[transition-state theory on rev-vdW-DF2//r2SCAN+rVV10] a-Si3N4 with 4.3 NH2/nm² and 4.3 NH/nm², reaction NH2* + butanal → N=C4H8* + H2O, surface cell area 1.16 nm², p = 10 Pa (remark: this method missed its lab check on sticking probabilities; its edge-sharing tetrahedra may be unusually reactive; one patch of a glass that a learned potential made; the slab has a lower form; with estimated vibrations): log10 of the net rate per site in s⁻¹ at 150 °C, ignoring competing reactions = -11.5, log10 of the net rate per site in s⁻¹ at 250 °C, ignoring competing reactions = -9.6, log10 of the net rate per site in s⁻¹ at 350 °C, ignoring competing reactions = -8.3, log10 of the net rate per site in s⁻¹ at 450 °C, ignoring competing reactions = -7.3
[transition-state theory on optB88-vdW//r2SCAN+rVV10] amorphous HfO2 with 6.7 OH/nm², reaction HfCp2Cl2 → HfC10H10Cl* + Cl* (HfCp2Cl2 = dichlorobis(cyclopentadienyl)hafnium), surface cell area 1.19 nm², p = 10 Pa (remark: r2SCAN+rVV10 missed its lab check on sticking probabilities; one patch of a glass that a learned potential made; the product can fall back, so it assumes a further step that takes 1 s; the saddle covers only part of the step; with estimated vibrations): log10 of the net rate per site in s⁻¹ at 150 °C, ignoring competing reactions = -2.6, log10 of the net rate per site in s⁻¹ at 250 °C, ignoring competing reactions = -1.9, log10 of the net rate per site in s⁻¹ at 350 °C, ignoring competing reactions = -3.8, log10 of the net rate per site in s⁻¹ at 450 °C, ignoring competing reactions = -5.3
[transition-state theory on r2SCAN+rVV10] clean (110) facet of Mo, reaction InCp → In* + C5H5* (InCp = (cyclopentadienyl)indium), surface cell area 1.12 nm², p = 10 Pa (remark: this method missed its lab check on sticking probabilities; a higher saddle may lie on the way; the adsorbed molecule has a nearly broken bond): log10 of the net rate per site in s⁻¹ at 150 °C, ignoring competing reactions = 4.3, log10 of the net rate per site in s⁻¹ at 250 °C, ignoring competing reactions = 4.2, log10 of the net rate per site in s⁻¹ at 350 °C, ignoring competing reactions = 4.2, log10 of the net rate per site in s⁻¹ at 450 °C, ignoring competing reactions = 4.2
[transition-state theory on r2SCAN+rVV10] clean (0001) facet of Ru, reaction Ru(tmm)(CO)3 → Ru(tmm)(CO)2* + CO* (Ru(tmm)(CO)3 = tricarbonyl(trimethylenemethane)ruthenium) at a full inhibitor layer of trimethylamine (bound by NMe3 → C3H8N* + ½ H2; 3.2 per nm²), surface cell area 1.57 nm², p = 10 Pa (remark: not checked against measurements; from a constrained structure, not a true saddle; other bonds change too; the inhibitors move aside, over an unknown barrier; the top may be a constrained point on the way into the layer; with estimated vibrations): log10 of the net rate per site in s⁻¹ at 150 °C, ignoring competing reactions = -7.8, log10 of the net rate per site in s⁻¹ at 250 °C, ignoring competing reactions = -6.5, log10 of the net rate per site in s⁻¹ at 350 °C, ignoring competing reactions = -5.6
[transition-state theory on optB88-vdW//r2SCAN+rVV10] amorphous Al2O3 with 7.2 OH/nm², reaction C8H17S* + H* → OctSH at a full inhibitor layer of 1-octanethiol (bound by OctSH + OH* → C8H17S* + H2O; 4.5 per nm²), supercell area of 1.11 nm² (remark: r2SCAN+rVV10 missed its lab check on layers' densities and losses; one patch of a glass that a learned potential made; the loss may only thin the layer; the saddle may be that of another motion; the slab has a lower form): log10 of the net rate per site in s⁻¹ at 150 °C, ignoring competing reactions = -4.3, log10 of the net rate per site in s⁻¹ at 250 °C, ignoring competing reactions = 0.5, log10 of the net rate per site in s⁻¹ at 350 °C, ignoring competing reactions = 3.7, log10 of the net rate per site in s⁻¹ at 450 °C, ignoring competing reactions = 5.7
[transition-state theory on rev-vdW-DF2//r2SCAN+rVV10] amorphous SiO2 with 4.1 OH/nm², reaction Hhfac → hfac* + H* (by O-H scission, opening one of the surface's Si-O bonds; Hhfac = hexafluoroacetylacetone (enol)), surface cell area 1.45 nm², p = 10 Pa (remark: this method missed its lab check on sticking probabilities; one patch of a glass that a learned potential made; the product can fall back, so it assumes a further step that takes 1 s; the slab has a lower form; with estimated vibrations): log10 of the net rate per site in s⁻¹ at 150 °C, ignoring competing reactions = -16.6, log10 of the net rate per site in s⁻¹ at 250 °C, ignoring competing reactions = -16.6, log10 of the net rate per site in s⁻¹ at 350 °C, ignoring competing reactions = -16.6, log10 of the net rate per site in s⁻¹ at 450 °C, ignoring competing reactions = -16.6
[transition-state theory on optB88-vdW//r2SCAN+rVV10] clean (110) facet of W, reaction HfCl4 → HfCl3* + Cl* at a full inhibitor layer of diethyl disulfide (bound by Et2S2 → 2 C2H5S*; 2.7 per nm²), less one molecule per cell,, surface cell area 1.48 nm², p = 10 Pa (remark: not checked against measurements; from a constrained structure, not a true saddle; the inhibitors move aside, over an unknown barrier; the rate leaves out the wait in a deeper state, so may be far too fast; the top may be a constrained point on the way into the layer; with estimated vibrations): log10 of the net rate per site in s⁻¹ at 150 °C, ignoring competing reactions = 4.2, log10 of the net rate per site in s⁻¹ at 250 °C, ignoring competing reactions = 4.1, log10 of the net rate per site in s⁻¹ at 350 °C, ignoring competing reactions = 3.3
[transition-state theory on optB88-vdW//r2SCAN+rVV10] hydroxylated m-ZrO2(-111) with 4.5 bridging OH/nm², reaction [C2H3O2]* + Ru(tmm)(CO)3 → [C2H3O2]Ru(tmm)(CO)2* + CO (Ru(tmm)(CO)3 = tricarbonyl(trimethylenemethane)ruthenium) at a full inhibitor layer of acetic acid (bound by AcOH + OH* → C2H3O2* + H2O; 4.5 per nm²), less one molecule per cell,, surface cell area 1.33 nm², p = 10 Pa (remark: not checked against measurements; an unconfirmed saddle; with estimated vibrations): log10 of the net rate per site in s⁻¹ at 150 °C, ignoring competing reactions = -12.0, log10 of the net rate per site in s⁻¹ at 250 °C, ignoring competing reactions = -9.8, log10 of the net rate per site in s⁻¹ at 350 °C, ignoring competing reactions = -8.3
[transition-state theory on r2SCAN+rVV10] clean (111) facet of Cu, reaction EtI → I* + C2H5* (EtI = iodoethane), surface cell area 0.88 nm², p = 10 Pa (remark: this method missed its lab check on sticking probabilities; the product can fall back, so it assumes a further step that takes 1 s): log10 of the net rate per site in s⁻¹ at 150 °C, ignoring competing reactions = 4.3, log10 of the net rate per site in s⁻¹ at 250 °C, ignoring competing reactions = 4.2, log10 of the net rate per site in s⁻¹ at 350 °C, ignoring competing reactions = 2.6, log10 of the net rate per site in s⁻¹ at 450 °C, ignoring competing reactions = 0.6
[transition-state theory on ωB97M-V//r2SCAN+rVV10] amorphous Ta2O5 with 4.7 OH per nm², reaction [C4H9S]* + Hf(NMe2)4 → NMe2* + [C4H9S]Hf(NMe2)3 (Hf(NMe2)4 = tetrakis(dimethylamido)hafnium) at a full inhibitor layer of butanethiol (bound by BuSH + OH* → C4H9S* + H2O; 3.1 per nm²), 1.27 nm² cell, gas at 10 Pa (remark: not checked against measurements; no saddle was found; one patch of a glass that a learned potential made; the adsorbed product is only the whole precursor, with a bridging ligand; the products lie above the transition state; the slab has a lower form; with estimated vibrations): log10 of the net rate per site in s⁻¹ at 150 °C, ignoring competing reactions = 3.9, log10 of the net rate per site in s⁻¹ at 250 °C, ignoring competing reactions = 3.8, log10 of the net rate per site in s⁻¹ at 350 °C, ignoring competing reactions = 3.7
[transition-state theory on r2SCAN+rVV10] adsorbate-free Si(100) with p(2×2) dimer buckling, reaction Si2H6 → SiH3* + SiH3*, surface cell area 1.18 nm², p = 10 Pa (remark: this method missed its lab check on sticking probabilities; a lower path may exist; an approximate top, which may be no true saddle): log10 of the net rate per site in s⁻¹ at 150 °C, ignoring competing reactions = 0.4, log10 of the net rate per site in s⁻¹ at 250 °C, ignoring competing reactions = 0.6, log10 of the net rate per site in s⁻¹ at 350 °C, ignoring competing reactions = 0.7, log10 of the net rate per site in s⁻¹ at 450 °C, ignoring competing reactions = 0.8